Computed values

Within DFT-PBEsol, MnAu2Al (Pmmm) (on the lattice of MnAu2Ga) is found to have a D(E) averaged from about 0.4 eV below to about 0.4 eV above E_F of 0.515 states/eV per atom and a largest atomic spin magnetic moment of 3.712 μ_B.
Within DFT-PBEsol, Ca8Mg5Zn (Cmmm) (at 4 GPa) is found to have a D(E) averaged from about 0.4 eV below to about 0.4 eV above E_F of 0.776 states/eV per atom.
Within MS1, trigonal Ti4S2Se5Te (P3m1) (constrained to the Hf4S2Se5Te lattice) (remark: doubtful: the average over energy may be far from the value at the Fermi level itself, and can even change the other way) is found to have a D(E) averaged from about 0.4 eV below to about 0.4 eV above E_F of 0.473 states/eV per atom.
Within DFT-PBEsol, tetragonal La5Ga2Sn (I4/mcm) is found to have a D(E) averaged from about 0.4 eV below to about 0.4 eV above E_F of 1.234 states/eV per atom.
Within DFT-PBEsol, orthorhombic Mn2CuAu3 (Cmmm) (shear strain of +3.6% between the [001] and [100] directions) is found to have a D(E) averaged from about 0.4 eV below to about 0.4 eV above E_F of 0.606 states/eV per atom, a largest atomic spin magnetic moment of 3.786 μ_B, a strain-induced change in total energy of 4.835 meV atom⁻¹ and a shear stress component of 2.875 GPa.
Within AM05, monoclinic YPtSiGe (Cm) is found to have a D(E) averaged from about 0.4 eV below to about 0.4 eV above E_F of 0.323 states/eV per atom.
As measured, unstrained Co (phase not stated) has an ordered moment of 1.71 μB (for Co, spin moment, 3d plus 4s, neutron diffraction). Within DFT-r2SCAN, ε-Co (P4_132) (-3% isotropic strain within the (110) plane) is found to have a D(E) averaged from about 0.4 eV below to about 0.4 eV above E_F of 0.887 states/eV per atom, a spin polarization near E_F of -71.21 %, a largest atomic spin magnetic moment of 1.958 μ_B, a strain-induced change in total energy of 22.67 meV atom⁻¹ and a mean in-plane stress σ_∥ (positive = tensile) of -11.45 GPa.
Within DFT-PBEsol, monoclinic NiVO4 (P2/c) is found to have a D(E) averaged from about 0.4 eV below to about 0.4 eV above E_F of 0.441 states/eV per atom, a spin polarization near E_F of 34.23 % and a largest atomic spin magnetic moment of 0.596 μ_B.
Within WC, AgBiTe2 (P4/mmm) is found to have a D(E) averaged from about 0.4 eV below to about 0.4 eV above E_F of 0.491 states/eV per atom.
Within DFT-PBEsol, monoclinic Pt2PdNi4 (C2/m) (FM) is found to have a D(E) averaged from about 0.4 eV below to about 0.4 eV above E_F of 1.497 states/eV per atom, a spin polarization near E_F of -48.87 % and a largest atomic spin magnetic moment of 0.731 μ_B.
Within DFT-r2SCAN, monoclinic RuBi2O6 (C2/m) (+1.6% equibiaxial strain in (100), other strain components zero) is found to have a D(E) averaged from about 0.4 eV below to about 0.4 eV above E_F of 0.317 states/eV per atom, a strain-induced change in total energy of 6.321 meV atom⁻¹ and a mean in-plane stress σ_∥ (positive = tensile) of 4.996 GPa.
monoclinic Ni2Co3RuSi4 (C2/m) was studied in DFT-r2SCAN, where its D(E) averaged from about 0.4 eV below to about 0.4 eV above E_F equals 0.535 states/eV per atom and its energy relative to the ordered P2/m structure equals -16.63 meV atom⁻¹.